DFT results

Calculations on CaMgAu4In2 (R-3m) with DFT-PBEsol yield a minimum optical phonon frequency ω_min at the Γ point (imaginary modes negative) of 38.55 cm-1. Calculations on Al₃ZnNi₄ (P4/mmm) with SevenNet-0 (machine-learned potential) yield a minimum optical phonon frequency ω_min at the Γ point (imaginary modes negative) of 79.71 cm-1. With DFT-PBEsol, we obtain for CuInSn (F-43m) a minimum optical phonon frequency ω_min at the Γ point (imaginary modes negative) of 121.2 cm-1. With SevenNet-l3i5 (machine-learned potential), we obtain for Ga₄PdIr₂Ba (R3̄m) a minimum optical phonon frequency ω_min at the Γ point (imaginary modes negative) of 53.96 cm-1. With MACE-MPA-0 (machine-learned potential), we obtain for Al₅ZnCo₄ (P4/mmm) a minimum optical phonon frequency ω_min at the Γ point (imaginary modes negative) of 67.59 cm-1. Calculations on Mg2Cd2ZnS5 (Imm2) with DFT-PBEsol yield a minimum optical phonon frequency ω_min at the Γ point (imaginary modes negative) of 42.93 cm-1. With rVV10, we obtain for CoAsO₄ (C2/m) a minimum optical phonon frequency ω_min at the Γ point (imaginary modes negative) of 214.4 cm-1. With DFT-PBEsol, we obtain for Bi₂Ca₂Sr₂S (I4/mmm) a minimum optical phonon frequency ω_min at the Γ point (imaginary modes negative) of 49.07 cm-1. With DFT-PBEsol, we obtain for Ni₄Fe₃ (Immm) a minimum optical phonon frequency ω_min at the Γ point (imaginary modes negative) of 89.86 cm-1. Calculations on V₂BaF₁₂ (P1) with rVV10 yield a minimum optical phonon frequency ω_min at the Γ point (imaginary modes negative) of 42.04 cm-1. With PET-OMat-S (machine-learned potential), we obtain for La₄CaN₄ (I4/m) a minimum optical phonon frequency ω_min at the Γ point (imaginary modes negative) of 97.04 cm-1. Calculations on Hf2TiNi (P4/mmm) with DFT-PBEsol yield a minimum optical phonon frequency ω_min at the Γ point (imaginary modes negative) of 86.82 cm-1. Calculations on InGeS₃ (P3̄1m) with SevenNet-l3i5+D3(BJ) (machine-learned potential) yield a minimum optical phonon frequency ω_min at the Γ point (imaginary modes negative) of 46.83 cm-1. With PET-OMat-S (machine-learned potential), we obtain for AlNiCoNb (F4̄3m) a minimum optical phonon frequency ω_min at the Γ point (imaginary modes negative) of 116.8 cm-1. Calculations on AlAgZr (I4mm) with DFT-PBEsol yield a minimum optical phonon frequency ω_min at the Γ point (imaginary modes negative) of 120.8 cm-1. Calculations on SnCoHf₂ (P2₁/m) with DFT-PBEsol yield a minimum optical phonon frequency ω_min at the Γ point (imaginary modes negative) of 60.79 cm-1. Calculations on MoV₂B₄ (Immm) with PET-OMat-S (machine-learned potential) yield a minimum optical phonon frequency ω_min at the Γ point (imaginary modes negative) of 210.8 cm-1. With DFT-PBEsol, we obtain for CdPb₃SSe₃ (Cm) a minimum optical phonon frequency ω_min at the Γ point (imaginary modes negative) of 46.84 cm-1. Calculations on RhPdZnGa (F-43m) with PET-MAD-S 1.6 (machine-learned potential) yield a minimum optical phonon frequency ω_min at the Γ point (imaginary modes negative) of 159.2 cm-1. With DFT-PBEsol, we obtain for In₃Pd₂Ca₂ (C2/m) a minimum optical phonon frequency ω_min at the Γ point (imaginary modes negative) of 68.07 cm-1. With DFT-PBEsol, we obtain for Al₂CuIrRu₂ (P4/mmm) a minimum optical phonon frequency ω_min at the Γ point (imaginary modes negative) of 107.6 cm-1. Calculations on ZrTiMo2C4 (C2/m) with PET-OMat-S (machine-learned potential) yield a minimum optical phonon frequency ω_min at the Γ point (imaginary modes negative) of 115.7 cm-1. With PET-MAD-S 1.6 (machine-learned potential), we obtain for ZrSc₄N₅ (Immm) a minimum optical phonon frequency ω_min at the Γ point (imaginary modes negative) of 158.3 cm-1. With DFT-PBEsol, we obtain for TiMo2Ga2 (P4/mbm) a minimum optical phonon frequency ω_min at the Γ point (imaginary modes negative) of 86.85 cm-1. With SevenNet-l3i5 (machine-learned potential), we obtain for AgNa₂AsS₄ (I4̄) a minimum optical phonon frequency ω_min at the Γ point (imaginary modes negative) of 35.30 cm-1. Calculations on VZnAgO₄ (I4̄) with DFT-PBEsol yield a minimum optical phonon frequency ω_min at the Γ point (imaginary modes negative) of 57.62 cm-1. Calculations on Sn₃TaS₆Se₂ (Pm) with rVV10 yield a minimum optical phonon frequency ω_min at the Γ point (imaginary modes negative) of 35.05 cm-1. With MEAM (force field), we obtain for CoNi2 (C2/c) a minimum optical phonon frequency ω_min at the Γ point (imaginary modes negative) of 168.7 cm-1. With Stillinger-Weber (force field), we obtain for HgZn2SSe2 (I-4m2) a minimum optical phonon frequency ω_min at the Γ point (imaginary modes negative) of 74.07 cm-1. Calculations on Bi₃Sn₂Au₄ (C2/m) with PET-OMat-S (machine-learned potential) (remark: doubtful: it relaxed to a cell whose proportions differ from the given one's by over 8%) yield a minimum optical phonon frequency ω_min at the Γ point (imaginary modes negative) of 23.91 cm-1. Calculations on BiSb₃Se₆ (P2₁/m) with MACE-MPA-0 (machine-learned potential) yield a minimum optical phonon frequency ω_min at the Γ point (imaginary modes negative) of 17.57 cm-1. Calculations on MgBa₂AsSb (Cmc2₁) with PET-MAD-S 1.6 (machine-learned potential) yield a minimum optical phonon frequency ω_min at the Γ point (imaginary modes negative) of 55.08 cm-1.